Computed values

Li$_{2}$Ge$_{4}$Sb$_{5}$As (space group Cm, No. 8) by DFT-PBEsol → lowest ω$_{opt}$(Γ) (< 0 if imaginary) 27.45 cm^-1
SnHgCu$_{2}$Te$_{4}$ (space group I$\bar{4}$2m, No. 121) by MACE-MPA-0 (machine-learned potential) → lowest ω$_{opt}$(Γ) (< 0 if imaginary) 38.79 cm^-1
ThSiSe (space group I4/mmm, No. 139), +1.5% shear strain between [110] and [001] by PET-MAD-S 1.6 (machine-learned potential) → lowest ω$_{opt}$(Γ) (< 0 if imaginary) -90.95 cm^-1
YLiSSe (space group R3m, No. 160) by PBEsol+D3(BJ)+SOC → lowest ω$_{opt}$(Γ) (< 0 if imaginary) 145.4 cm^-1
Ag$_{2}$Ca (space group Imma, No. 74), -3% biaxial strain in the (010) plane by MACE-MPA-0 (machine-learned potential) → lowest ω$_{opt}$(Γ) (< 0 if imaginary) 39.20 cm^-1
Cu$_{2}$LiKBr$_{4}$ (space group I222, No. 23), -0.5% uniaxial strain along [010] by PBEsol+D3 → lowest ω$_{opt}$(Γ) (< 0 if imaginary) 19.22 cm^-1
Al$_{2}$GaGe (space group R3m, No. 160) by DFT-PBEsol → lowest ω$_{opt}$(Γ) (< 0 if imaginary) 135.6 cm^-1
WO$_{3}$ (space group P$\bar{4}$2$_{1}$m, No. 113), +1.5% biaxial strain in the (001) plane, other dimensions held by MACE-MPA-0 (machine-learned potential) → lowest ω$_{opt}$(Γ) (< 0 if imaginary) 47.02 cm^-1
BeK$_{2}$GeCl$_{6}$ (space group R3, No. 146) by DFT-PBEsol → lowest ω$_{opt}$(Γ) (< 0 if imaginary) 36.57 cm^-1, direction-averaged optical dielectric constant 2.609, direction-averaged n(0) 1.615, double refraction (n$_{e}$ − n$_{o}$) -0.072
SrS3 (space group Aea2), on the lattice of BaS3 by PBEsol+D3(BJ) → lowest ω$_{opt}$(Γ) (< 0 if imaginary) 49.34 cm^-1
CrB-type YGe by SevenNet-l3i5 (machine-learned potential) → lowest ω$_{opt}$(Γ) (< 0 if imaginary) 63.87 cm^-1
ZnMgSi$_{2}$As$_{4}$ (space group Pc, No. 7) by PET-OMat-S (machine-learned potential) → lowest ω$_{opt}$(Γ) (< 0 if imaginary) 55.40 cm^-1
GaYO$_{3}$ (space group R$\bar{3}$c, No. 167), on the lattice of LaGaO3 by DFT-r2SCAN → lowest ω$_{opt}$(Γ) (< 0 if imaginary) -139.8 cm^-1, direction-averaged optical dielectric constant 4.333, direction-averaged n(0) 2.082, double refraction (n$_{e}$ − n$_{o}$) -0.074
Ni$_{2}$YSi$_{2}$ (space group I4/mmm, No. 139), +1% biaxial strain in the (110) plane by PET-OMAD-S (machine-learned potential) → lowest ω$_{opt}$(Γ) (< 0 if imaginary) 131.1 cm^-1
HfNa$_{2}$SeO$_{6}$ (space group R$\bar{3}$, No. 148), on the lattice of Na2HfTeO6 by MACE-MPA-0 (machine-learned potential) → lowest ω$_{opt}$(Γ) (< 0 if imaginary) 46.80 cm^-1
Ag$_{2}$Ba (space group P6/mmm, No. 191) by DFT (LDA) → lowest ω$_{opt}$(Γ) (< 0 if imaginary) 70.77 cm^-1